First-principles data

PBE0-D3(BJ) on r2SCAN+rVV10 geometries predicts that the reaction Al-O + H2O → Al-OH + H-O of one molecule with one Al-O bond in a-HfAl₂O₅ (for cleavage of an individual 1.71 Å Al–O bond chosen for a low-lying transition state, target Al bearing 4 O, departing O shared by 2 Al and 1 Hf at 123° and 128° to that bond) (remark: a learned potential made the glass; the attacked bond doesn't fully break) has a calculated supercell bandgap at the Γ point in the transition state of 6.71 eV and a calculated cell bandgap at the Γ point after the reaction of 6.69 eV.